DFT results

| compound | space group | method | remark | energy relative to the P2/c order [meV/atom] |
|---|---|---|---|---|
| GaTaO4 | P1 | r2SCAN+rVV10 | doubtful: it includes the strain energy of another functional's geometry | 44.52 |
| ScTaO4 (scandium tantalate) | No. 30 | DFT-HSE06 | - | 18.69 |